{"compound": "polar orthorhombic hafnia-type HfO₂(210) covered by Ta(110)", "method": "r²SCAN+rVV10", "equilibrium interface separation d_eq [Å]": 1.38}
{"compound": "tetragonal CuInSe₂(110) on top of cubic CuBr(110)", "method": "r²SCAN+rVV10 with dielectric-dependent hybrid r²SCAN band edges", "remark": "not checked against measurements", "valence band offset (CuInSe₂ relative to CuBr) [eV]": 0.53, "conduction band offset (CuInSe₂ relative to CuBr) [eV]": -1.37}
{"compound": "TiSi/Si(110) metal-semiconductor junction, with Sc segregated at the interface", "method": "r²SCAN", "energy per unit interface area [J m-2]": 0.95}
{"compound": "HfO₂/Si₃Ge gate stack", "method": "r²SCAN", "remark": "a learned potential made the glass; this method failed its lab check", "gate insulator density ρ_ins [g/cm³]": 8.912, "electronic dielectric constant of the gate insulator": 4.128}